DFT results

## NiSi2 (space group Fm-3m, No. 225), F bound to the Si vacancy
PBEsol on rescaled r²SCAN geometries results
remark: not checked against measurements
log10 of the vacancy-to-host-atom ratio at which half of the fluorine is trapped at 100 °C: -13.4
log10 of the vacancy-to-host-atom ratio at which half of the fluorine is trapped at 400 °C: -7.9
log10 of the vacancy-to-host-atom ratio at which half of the fluorine is trapped at 800 °C: -5.4